Calculated properties

When the Cu<sub>2</sub>MgSnTe<sub>4</sub>(110) surface (#82) (terminated by a half-occupied layer of Te over Te and CuSn) is calculated with r²SCAN+rVV10, the E<sub>vac</sub> − E<sub>F</sub> is 5.0 eV.
We ran DFT-r2SCAN on the Ti<sub>4</sub>Zn<sub>3</sub>Ga(010) surface (#47) (terminated by Ti<sub>2</sub>Zn<sub>2</sub> over Ti<sub>2</sub>ZnGa) and found that its E<sub>vac</sub> − E<sub>F</sub> is 4.0 eV.
When the (001) surface of C7H8CuIN2O (P-1) (ending in H over H (out of CH), half a plane of C, C (out of CH), 2 H, C and H, from the bulk band edges) is calculated with r²SCAN+rVV10, the E<sub>vac</sub> − E<sub>VBM</sub> is 3.8 eV.
We ran r²SCAN with HSE06 band edges on the point defect Va<sub>P</sub> in SrSi<sub>7</sub>P<sub>10</sub> (#1) (position 1a, x/a = 0.55, y/b = 0.16, z/c = 0.91) and found that its ZPL for capture of a valence-band hole (initial charge state 0) is 0.84 eV, its reorganisation energy λ for hole capture by a centre of charge 0 is 0.26 eV, its mean phonon energy ħω for hole capture at q = 0 is 34 meV, its lower limit on the Huang–Rhys factor for hole capture by a center of charge 0 is 7.6, its classical barrier for nonradiative hole capture in charge state 0 is 0.33 eV and its PL band maximum ħω_max for radiative capture of a VBM hole in charge state 0 is 0.58 eV.